Task: estimate the r2SCAN + Boltzmann transport with electron-phonon scattering result for InP3 (indium triphosphide) (space group R-3m) (remark: this method missed its lab check on Hall coefficients for a constant mean free path).
Answer: ordinary weak-field Hall coefficient at 295 K (negative if electron-like) (field along a) -44.9 ×10⁻¹⁰ m³/C, ordinary weak-field Hall coefficient at 295 K (negative if electron-like) (field along c) -41.7 ×10⁻¹⁰ m³/C, ordinary weak-field Hall coefficient at 295 K (negative if electron-like) (averaged over directions) -43.8 ×10⁻¹⁰ m³/C and phonon-limited Hall mobility at 295 K (from the means over directions) 54 cm²/(V s)

Q: What does PBEsol + Boltzmann transport with a constant mean free path give for Os4LaB4 (space group P42/n) (r2SCAN structure) (remark: the same calculation in r2SCAN missed its lab check)?
A: The ordinary weak-field Hall coefficient at 295 K (negative if electron-like) (field along a) is 3.84 ×10⁻¹⁰ m³/C, the ordinary weak-field Hall coefficient at 295 K (negative if electron-like) (field along c) is 1.59 ×10⁻¹⁰ m³/C and the ordinary weak-field Hall coefficient at 295 K (negative if electron-like) (averaged over directions) is 3.09 ×10⁻¹⁰ m³/C.

Task: estimate the r2SCAN + SOC + Boltzmann transport with a constant mean free path result for NbNiB2 (space group Pnma) (r2SCAN structure, axes b < a < c) (remark: the same calculation in r2SCAN missed its lab check; so anisotropic that a polycrystal's value can lie far from the mean).
Answer: ordinary weak-field Hall coefficient at 295 K (negative if electron-like) (field along a) -9.64 ×10⁻¹⁰ m³/C, ordinary weak-field Hall coefficient at 295 K (negative if electron-like) (field along b) 4.34 ×10⁻¹⁰ m³/C, ordinary weak-field Hall coefficient at 295 K (negative if electron-like) (field along c) 0.755 ×10⁻¹⁰ m³/C and ordinary weak-field Hall coefficient at 295 K (negative if electron-like) (averaged over directions) -1.52 ×10⁻¹⁰ m³/C

Q: What does r2SCAN + Boltzmann transport with a constant mean free path give for Au2Sr3 (space group R-3) (r2SCAN structure) (remark: this method missed its lab check; the mean Hall coefficient's sign depends on the scattering that is assumed; the bands' parts of the mean Hall coefficient nearly cancel, so unequal scattering could change even its sign)?
A: The ordinary weak-field Hall coefficient at 295 K (negative if electron-like) (field along a) is 3.04 ×10⁻¹⁰ m³/C, the ordinary weak-field Hall coefficient at 295 K (negative if electron-like) (field along c) is 4.05 ×10⁻¹⁰ m³/C and the ordinary weak-field Hall coefficient at 295 K (negative if electron-like) (averaged over directions) is 3.38 ×10⁻¹⁰ m³/C.

Task: estimate the r2SCAN + Boltzmann transport with a constant mean free path result for IrBi2 (space group P21/c) (r2SCAN structure, axes b < a < c) (remark: this method missed its lab check; without dispersion, so weakly bound layers or chains may lie too far apart; the bands' parts of the mean Hall coefficient nearly cancel, so unequal scattering could change even its sign; so anisotropic that a polycrystal's value can lie far from the mean).
Answer: ordinary weak-field Hall coefficient at 295 K (negative if electron-like) (averaged over directions) 19.6 ×10⁻¹⁰ m³/C

Task: estimate the r2SCAN + Boltzmann transport with a constant mean free path result for CoW2B2 (space group Immm) (r2SCAN structure, axes a < b < c) (remark: this method missed its lab check; the mean Hall coefficient's sign depends on the scattering that is assumed).
Answer: ordinary weak-field Hall coefficient at 295 K (negative if electron-like) (field along a) 0.530 ×10⁻¹⁰ m³/C, ordinary weak-field Hall coefficient at 295 K (negative if electron-like) (field along b) -0.511 ×10⁻¹⁰ m³/C, ordinary weak-field Hall coefficient at 295 K (negative if electron-like) (field along c) 1.84 ×10⁻¹⁰ m³/C and ordinary weak-field Hall coefficient at 295 K (negative if electron-like) (averaged over directions) 0.621 ×10⁻¹⁰ m³/C

Task: estimate the r2SCAN + Boltzmann transport with a constant relaxation time result for Ga4NiLu (space group Cmcm) (r2SCAN structure, axes a < c < b) (remark: this method missed its lab check on Hall coefficients for a constant mean free path; so anisotropic that a polycrystal's value can lie far from the mean).
Answer: ordinary weak-field Hall coefficient at 295 K (negative if electron-like) (field along a) 1.50 ×10⁻¹⁰ m³/C, ordinary weak-field Hall coefficient at 295 K (negative if electron-like) (field along b) 2.00 ×10⁻¹⁰ m³/C, ordinary weak-field Hall coefficient at 295 K (negative if electron-like) (field along c) 0.913 ×10⁻¹⁰ m³/C and ordinary weak-field Hall coefficient at 295 K (negative if electron-like) (averaged over directions) 1.47 ×10⁻¹⁰ m³/C

Q: What does r2SCAN + SOC + Boltzmann transport with a constant relaxation time give for AgLi (space group I41/amd) (r2SCAN structure) (remark: the same calculation in r2SCAN missed its lab check on Hall coefficients for a constant mean free path; the lattice has imaginary phonons at 295 K in one or more functionals; the mean Hall coefficient's sign depends on the scattering that is assumed)?
A: The ordinary weak-field Hall coefficient at 295 K (negative if electron-like) (field along a) is 0.186 ×10⁻¹⁰ m³/C, the ordinary weak-field Hall coefficient at 295 K (negative if electron-like) (field along c) is 0.207 ×10⁻¹⁰ m³/C and the ordinary weak-field Hall coefficient at 295 K (negative if electron-like) (averaged over directions) is 0.193 ×10⁻¹⁰ m³/C.

Task: estimate the r2SCAN + SOC + Boltzmann transport with a constant mean free path result for RuSc3C4 (space group Immm) (r2SCAN structure, axes a < b < c) (remark: the same calculation in r2SCAN missed its lab check; the lattice has imaginary phonons at 295 K in one or more functionals; the mean Hall coefficient's sign depends on the scattering that is assumed; so anisotropic that a polycrystal's value can lie far from the mean).
Answer: ordinary weak-field Hall coefficient at 295 K (negative if electron-like) (field along a) -0.356 ×10⁻¹⁰ m³/C, ordinary weak-field Hall coefficient at 295 K (negative if electron-like) (field along b) 5.63 ×10⁻¹⁰ m³/C, ordinary weak-field Hall coefficient at 295 K (negative if electron-like) (field along c) 1.79 ×10⁻¹⁰ m³/C and ordinary weak-field Hall coefficient at 295 K (negative if electron-like) (averaged over directions) 2.36 ×10⁻¹⁰ m³/C

Task: estimate the r2SCAN + Boltzmann transport with a constant mean free path result for ZrCu (space group P21/m) (r2SCAN structure, axes a < b < c) (remark: this method missed its lab check; the lattice has imaginary phonons at 295 K in one or more functionals; the mean Hall coefficient's sign depends on the scattering that is assumed; the bands' parts of the mean Hall coefficient nearly cancel, so unequal scattering could change even its sign).
Answer: ordinary weak-field Hall coefficient at 295 K (negative if electron-like) (averaged over directions) 0.183 ×10⁻¹⁰ m³/C

Q: What does r2SCAN + Boltzmann transport with a constant relaxation time give for PdNiSi (space group P-62m) (r2SCAN structure) (remark: this method missed its lab check on Hall coefficients for a constant mean free path; the mean Hall coefficient's sign depends on the scattering that is assumed)?
A: The ordinary weak-field Hall coefficient at 295 K (negative if electron-like) (field along a) is 3.21 ×10⁻¹⁰ m³/C, the ordinary weak-field Hall coefficient at 295 K (negative if electron-like) (field along c) is -9.89 ×10⁻¹⁰ m³/C and the ordinary weak-field Hall coefficient at 295 K (negative if electron-like) (averaged over directions) is -1.16 ×10⁻¹⁰ m³/C.

Q: What does PBEsol + Boltzmann transport with a constant relaxation time give for Pd3CdO4 (space group Pm-3n) (r2SCAN structure) (remark: the same calculation in r2SCAN missed its lab check on Hall coefficients for a constant mean free path; it has a gap, or nearly one, in some functional, so may be no metal; the mean Hall coefficient's sign depends on the scattering that is assumed)?
A: The ordinary weak-field Hall coefficient at 295 K (negative if electron-like) is 1.36 ×10⁻¹⁰ m³/C.

Q: What does HSE06 + Boltzmann transport with a constant mean free path give for Pd2Ta (space group Immm) (r2SCAN structure, axes a < b < c) (remark: the same calculation in r2SCAN missed its lab check; the mean Hall coefficient's sign depends on the scattering that is assumed; so anisotropic that a polycrystal's value can lie far from the mean)?
A: The ordinary weak-field Hall coefficient at 295 K (negative if electron-like) (field along a) is -0.387 ×10⁻¹⁰ m³/C, the ordinary weak-field Hall coefficient at 295 K (negative if electron-like) (field along b) is -2.03 ×10⁻¹⁰ m³/C, the ordinary weak-field Hall coefficient at 295 K (negative if electron-like) (field along c) is 0.398 ×10⁻¹⁰ m³/C and the ordinary weak-field Hall coefficient at 295 K (negative if electron-like) (averaged over directions) is -0.673 ×10⁻¹⁰ m³/C.

Task: estimate the HSE06 + Boltzmann transport with a constant mean free path result for Ta3S2 (space group Aem2) (r2SCAN structure, axes c < a < b) (remark: the same calculation in r2SCAN missed its lab check; its Fermi surface is small, so slight doping could change this greatly; it may really have a gap in this method; so anisotropic that a polycrystal's value can lie far from the mean).
Answer: ordinary weak-field Hall coefficient at 295 K (negative if electron-like) (field along a) 725 ×10⁻¹⁰ m³/C, ordinary weak-field Hall coefficient at 295 K (negative if electron-like) (field along b) 72.7 ×10⁻¹⁰ m³/C, ordinary weak-field Hall coefficient at 295 K (negative if electron-like) (field along c) -323 ×10⁻¹⁰ m³/C and ordinary weak-field Hall coefficient at 295 K (negative if electron-like) (averaged over directions) 158 ×10⁻¹⁰ m³/C

Task: estimate the LAK + Boltzmann transport with a constant relaxation time result for In4PdSr (space group Cmcm) (r2SCAN structure, axes a < c < b) (remark: the same calculation in r2SCAN missed its lab check on Hall coefficients for a constant mean free path; a component's sign depends on the scattering that is assumed).
Answer: ordinary weak-field Hall coefficient at 295 K (negative if electron-like) (field along a) -0.444 ×10⁻¹⁰ m³/C, ordinary weak-field Hall coefficient at 295 K (negative if electron-like) (field along b) -0.157 ×10⁻¹⁰ m³/C, ordinary weak-field Hall coefficient at 295 K (negative if electron-like) (field along c) 1.25 ×10⁻¹⁰ m³/C and ordinary weak-field Hall coefficient at 295 K (negative if electron-like) (averaged over directions) 0.215 ×10⁻¹⁰ m³/C

Task: estimate the LAK + Boltzmann transport with a constant mean free path result for Ga3Re (space group P42/mnm) (r2SCAN structure) (remark: the same calculation in r2SCAN missed its lab check).
Answer: ordinary weak-field Hall coefficient at 295 K (negative if electron-like) (field along a) 6.37 ×10⁻¹⁰ m³/C, ordinary weak-field Hall coefficient at 295 K (negative if electron-like) (field along c) -23.0 ×10⁻¹⁰ m³/C and ordinary weak-field Hall coefficient at 295 K (negative if electron-like) (averaged over directions) -3.42 ×10⁻¹⁰ m³/C